When the monoanion [Co(C<sub>6</sub>H<sub>4</sub>O<sub>2</sub>)(OH)(H<sub>2</sub>O)]⁻ in water solution (distorted tetrahedral, quartet, ligand bound by 2 phenolic O; ligand, in any protonation state: catecholate) is calculated with ωB97M-V/SMD//B3LYP-D4 with no outer waters, the Co partial atomic charge (IAO) is 1.36 e, the intrinsic atomic orbital charge on the catecholate ligand is -1.67 e, the IAO partial charge of the OH ligand is -0.78 e, the intrinsic atomic orbital (IAO) charge of the aqua ligand is 0.09 e, the IAO partial charge of the most positively charged hydrogen atom is 0.436 e and the integrated spin density on Co is 2.74.

When O-site vacancy in amorphous quaternary In–Ga–Zn–O, In:Ga:Zn = 4:2:3 (mean over sites) is calculated with HISS (remark: a learned potential made the glass; not checked against measurements), the lowest vacancy hopping barrier for a single hop in the +2 charge state is 0.62 eV.

We ran r²SCAN+rVV10 on the reaction MoO2Cl2 → MoOCl2* + O* at a full inhibitor layer of methanethiol (bound by MeSH → CH3S* + ½ H2; 7.8 per nm²), less one molecule per cell, on clean (110) surface of molybdenum (1.54 nm² cell) (remark: the inhibitors move aside, over an unknown barrier) and found that its Bader partial charge on the reacting O atom in the transition-state structure is -1.09 e.

We ran a collision-limit estimate on PBE0-D3(BJ) on the gas-phase reaction BiFCl2 → BiCl2 + F (remark: not checked against measurements) and found that its log10 of the upper-bound first-order rate constant (s⁻¹) in the high-pressure limit at 200 °C is -26.5, its log10 of the upper-bound first-order rate constant (s⁻¹) in the high-pressure limit at 300 °C is -18.9 and its log10 of the upper-bound first-order rate constant (s⁻¹) in the high-pressure limit at 400 °C is -13.7.

When MeSH adsorbed on bare Rh(111) (coverage 1.01 per nm², reacted: split into CH3S (on Rh) and H (on Rh), 1 S-H bond opened) is calculated with rev-vdW-DF2 (remark: the same calculation in r2SCAN+rVV10 missed its lab check; other products may be lower), the adsorption energy of the reacted state relative to the gas-phase molecule (negative if exothermic) is -2.49 eV.

When a C atom (bonded to H and 2 C; one of 3 alike) of intact adsorbed pyridine on amorphous Al<sub>2</sub>O<sub>3</sub> with 7.2 F atoms/nm² (coverage 0.90 per nm²) is calculated with PBEsol ΔSCF on r²SCAN+rVV10 geometries (remark: its lab check passed, but had no case like this; one small patch, and a learned potential made the glass; the surface is metastable, as it has a lower form), the carbon 1s ionisation energy referred to the adsorbate-free surface's vacuum level after calibration against a single measured line is 292.08 eV.

We ran LC-ωPBE-D3(BJ)/SMD//B3LYP-D4 on aqueous-phase hydrolysis by H2O of the Si–N bond of the SiO_xN_y model cluster Si(OSiH<sub>3</sub>)<sub>2</sub>(NH<sub>2</sub>)-NHSiH<sub>3</sub> (3 further explicit waters, in pure water, associative path) (remark: this method missed its lab check; the change with temperature is unreliable; ωB97M-V's Si-N barriers are far below those from measured etch rates) and found that its log10 of the reaction rate per bond in 1/s from the Eyring equation for pure water at 80 °C is -1.2 and its log10 of the reaction rate per bond in 1/s from the Eyring equation for pure water at 160 °C is -0.6.

When the fourth transition state in the aqueous cleavage of the Si-N bond of Si(NH2)2F-NHSiH3 (a cluster model of silicon nitride) by HF with H3O⁺ (3 further explicit waters, etchant at 1 mol/L, its parts already together, associative path; at this point: 2 H transfers) is calculated with ωB97M-V/SMD//B3LYP-D4, the WBI(Si–N_leaving) is 0.59, the IAO net charge q(Si) of the central atom is 1.84 e and the net atomic charge of the leaving N from IAO population analysis is -1.13 e.

When the reaction O-H* + Hf(NMe2)4 → O-Hf(NMe2)3* + HNMe2 (Hf(NMe2)4 = tetrakis(dimethylamido)hafnium) at a full inhibitor layer of butyltrihydroxysilane (bound by Si(nBu)(OH)3 + H* → SiC4H11O2* + H2O; 2.8 per nm²) on amorphous SiO2 with 4.1 OH per nm² (1.45 nm² cell) is calculated with ωB97M-V//r²SCAN+rVV10 (remark: not checked against measurements; one patch of a glass that a learned potential made; the slab has a lower form), the final-state energy with products adsorbed, relative to reactants at infinite separation is -1.48 eV.

When interstitial Fe in 3C-carborundum (in the lowest form on its migration path) is calculated with r2SCAN (remark: not checked against measurements), the lowest principal elastic dipole moment at charge 0 (positive sign: defect expands the lattice) is 11.8 eV, the intermediate principal elastic dipole component, charge 0 (sign convention: positive = expansive) is 14.5 eV and the highest principal component of the elastic dipole tensor, P<sub>max</sub> (charge state 0, positive for expansion of the host) is 14.5 eV.

We ran r²SCAN on r²SCAN+rVV10 geometries on the reaction Al-O + H2O → Al-OH + H-O of one molecule with one Al-O bond in glassy Zr<sub>2</sub>Al<sub>2</sub>O<sub>7</sub> (at one 1.82 Å bond picked as typical, with the attacked Al bonded to 5 O, and the leaving O to 1 Al and 2 Zr at angles of 108° and 136° to the bond) (remark: barely checked against measurements; a learned potential made the glass; other bonds change too; probably about 0.2 eV too low, to judge by coupled cluster on molecules; the search is unsure in glasses with a metal; includes the molecule's move from another atom, where it may react more easily; next to no barrier is left with zero-point energy; the attacked bond doesn't fully break; a higher saddle may lie on the way) and found that its energy barrier relative to the most stable pre-reaction complex at the bond is 0.10 eV.

When the reaction 2 SiC4H11O3* → SiC4H10O3* + C4H10 + SiH2O3* at a full inhibitor layer of butyltrihydroxysilane (bound by Si(nBu)(OH)3 → SiC4H11O3* + ½ H2; 5.4 per nm²) on clean (110) surface of tungsten (1.48 nm² cell) is calculated with transition-state theory on rev-vdW-DF2//r²SCAN+rVV10 (remark: r2SCAN+rVV10 missed its lab check on layers' densities and losses; other bonds change too), the Arrhenius activation energy in the forward direction at 250 °C is 2.13 eV and the log10[k₊ (s⁻¹)] for the forward reaction at 250 °C is -6.6.

When the dissociative attachment of a free electron to SiFBrI2 (gas phase, products SiFI2⁻ and Br) is calculated with ωB97M-V//ωB97X-D3(BJ) (remark: not checked against measurements), the thermochemical threshold E<sub>th</sub>(0 K) is 0.55 eV.

When the aqueous cleavage of the Ge-Si bond of Ge(OSiH3)3-SiH3 (a cluster model of SiGe under its native oxide) by F⁻ (3 further explicit waters, etchant at 1 mol/L, an alternative to the lowest path found, associative path) is calculated with LC-ωPBE-D3(BJ)/SMD//B3LYP-D4 (remark: this method missed its lab check; rough, as a constrained structure stands in for a saddle; ωB97M-V's barriers for Ge and SiGe are far above those from measured etch rates), the maximum Gibbs energy rise from the reactants or any minimum to a later transition state at 25 °C is 185.6 kJ/mol.

When the reaction NiCp2* → Ni(Cp)* + (Cp)* on Ni/Si-terminated NiSi(111) is calculated with harmonic transition-state theory on optB88-vdW//rev-vdW-DF2 (remark: the same calculation in rev-vdW-DF2 missed its lab check on barriers; the saddle has no imaginary mode on a rigid slab; the saddle is mainly another motion than the bond's breaking), the base-10 logarithm of the forward reaction rate constant in s⁻¹ at 200 °C is -0.7, the base-10 logarithm of the forward reaction rate constant in s⁻¹ at 300 °C is 1.7, the base-10 logarithm of the forward reaction rate constant in s⁻¹ at 400 °C is 3.4, the log10(k<sub>rev</sub>/s⁻¹) at 300 °C, per site at unit coverages is -20.2 and the common logarithm of the reaction probability per molecule striking the surface from the gas at 300 °C is -1.0.

We ran LC-ωPBE-D3(BJ)/SMD//B3LYP-D4 on the cleavage of the Si-N bond in Si(OH)<sub>3</sub>-NHSiH<sub>3</sub> (a Si3N4 model cluster) by aqueous F⁻ (1 further explicit water, etchant at 1 mol/L, associative path) (remark: this method missed its lab check; with so few waters the separated reactants lie too high, so the etchant seems too reactive; ωB97M-V's Si-N barriers are far below those from measured etch rates) and found that its maximum Gibbs energy rise from the reactants or any minimum to a later transition state at 25 °C is 50.0 kJ/mol and its log₁₀(k<sub>TST</sub>/s⁻¹) per bond (25 °C, [etchant] = 1 M) is 4.0.

When the gas-phase ligand exchange Al(CH3)2Cl + Al(CH3)2Cl → Al(CH3)Cl2 + Al(CH3)3 is calculated with collision-limit rate theory on ωB97M-V//ωB97X-D3(BJ) (remark: not checked against measurements; no saddle was found, and the real rate may be far lower), the log₁₀ of an upper limit to the reaction efficiency per collision at 100 °C in the high-pressure limit is -2.7, the log₁₀ of an upper limit to the reaction efficiency per collision at 200 °C in the high-pressure limit is -2.1, the log₁₀ of an upper limit to the reaction efficiency per collision at 300 °C in the high-pressure limit is -1.8 and the log₁₀ of an upper limit to the reaction efficiency per collision at 400 °C in the high-pressure limit is -1.5.

We ran LAK ΔSCF on r²SCAN geometries on an O atom (neighbours Zn at 1.95 Å (which has 4 O), Zn at 2.12 Å (5 O), In at 2.16 Å (5 O), In at 2.17 Å (5 O); 3.87 Å from the defect) at interstitial H (charge -1; as H on metal; nearest metals Zn at 1.6 Å, In at 2.0 Å, Zn at 2.3 Å, Zn at 2.8 Å and In at 3.3 Å) in amorphous In-Zn oxide (In:Zn = 1:2) (remark: not checked against measurements; a learned potential made the glass; usually not the lowest form at this charge; without the cell's charged background, about 0.2 eV higher per unit of positive charge) and found that its O 1s core-level shift (CLS) from the mean O binding energy in the pristine film is -0.20 eV.

When CH<sub>2</sub>CHCHC/Ir(111) is calculated with rev-vdW-DF2, the net Bader charge of the adsorbate is -0.33 e, the change in work function due to adsorption of one adsorbate per 1.03 nm² is -0.80 eV and the top harmonic vibrational frequency of the adsorbed species is 3100 cm^-1.

We ran transition-state theory on HSE06-D3(BJ)//r²SCAN+rVV10 on the etch step (*O)2(*SiCl)SiCl + HCl(g) → (*O)(*SiCl)SiCl2 + *OH (HCl breaking the Si-O back bond; O inserted in two of its back bonds) on chlorine-passivated Si(100)-2×1 surface with one chlorine atom on each dimer atom (1.18 nm² cell) (remark: r2SCAN+rVV10 missed its lab check on barriers) and found that its log base 10 of the number of barrier crossings per second per open site from the gas at 25 °C and 1 Torr is -20.1, its log base 10 of the number of barrier crossings per second per open site from the gas at 250 °C and 1 Torr is -10.3, its log base 10 of the number of barrier crossings per second per open site from the gas at 600 °C and 1 Torr is -5.0, its log10 of the rate constant in s⁻¹ for reaction from the adsorbed state at 25 °C is -14.5 and its log10 of the rate constant in s⁻¹ for reaction from the adsorbed state at 250 °C is -3.9.

When bis(cyclopentadienyl)ruthenium adsorbed on bare TiN(100) surface (1.16 nm² cell, gas at 10 Pa) is calculated with transition-state theory on optB88-vdW//r²SCAN+rVV10 (remark: not checked against measurements), the log10(equilibrium coverage) of the molecularly adsorbed species at 250 °C, as a fraction of sites and with reactions neglected is -5.5.

When a Ga atom (bonded to 5 O; 3.64 Å from the defect) at an O vacancy (charge +2; the missing O was bonded to 1 In and 2 Ga; nearest metals Ga at 2.3 Å, Ga at 2.3 Å, Ga at 2.6 Å, Ga at 2.8 Å and In at 3.1 Å) in amorphous InGaO_x (In/Ga = 1/1) is calculated with r2SCAN (remark: not checked against measurements; a learned potential made the glass; without the cell's charged background, about 0.2 eV higher per unit of positive charge; with the core hole its sign may differ), the initial-state chemical shift of the Ga 1s binding energy from its mean in the defect-free film is 0.15 eV and the Ga 1s BE shift (initial state only, same atom, defective minus pristine) is 0.25 eV.

When a polar Pca2_1 Hf<sub>0.5</sub>Zr<sub>0.5</sub>O<sub>2</sub>(001) slab between the Ti faces of two TiN(111) electrodes shorted together (8 cation planes thick, ordered alloy, rock-salt TiN strained to fit the film, abrupt single-domain model, polarization counted from cubic fluorite, with 1 O added for each outermost cation at its top interface, polarized toward the top interface) is calculated with PBEsol on r²SCAN+rVV10 geometries (remark: not checked against measurements; a band edge is near the Fermi level in r2SCAN+rVV10, so carriers may spill into the film; the reference film became distorted at an interface), the top-contact Schottky barrier for electrons minus that of the stoichiometric contact is -0.20 eV.

We ran r²SCAN+rVV10 on one Xe atom in hydrogenated amorphous silicon carbide (SiC:H) with 42% H (modelled as Si40C44H60) (at one cell's lowest site, centred 1.5 Å from the nearest atom of the undisturbed glass, closest contact Xe to H 2.42 Å, at rest) (remark: the glass is a bond-switching model) and found that its xenon partial charge from Bader analysis is 0.05 e, its maximum host-atom displacement is 1.54 Å and its glass-network distortion energy ΔE<sub>dist</sub> is 0.65 eV.